Calculated properties

Calculations on Zr3RuW2Si3 (zirconium ruthenium tungsten silicide) (Amm2) with PBE yield a volume of 16.6 Å³ per atom.
With MACE-MPA-0 (machine-learned potential), we obtain for neutral silicon on the germanium site (SiGe) (site 1 of 3) in ordered Ge0.75Si0.25 (P-1) (32-atom cell, Ge-rich growth conditions) a defect formation energy of 0.01 eV.